Compound & Case & Functional & Remark & C_Q(⁶⁷Zn) [MHz] \\
\hline
gallium zinc oxide (amorphous, 2 Ga per 1 Zn) & Zn atom (bonded to 4 O at 1.92 to 2.09 Å), defect-free, quenched sample 3 & HSE06 on r2SCAN geometries & such values missed their lab check; a learned potential made the glass & -15.7 \\